Simulation summary

| crystal | symmetry | functional | lowest optical phonon at the zone centre (negative if imaginary) [cm⁻¹] |
|---|---|---|---|
| rhombohedral TiCoPt3Si10 | R3m, #160 | PET-OMat-S (machine-learned potential) | 22.18 |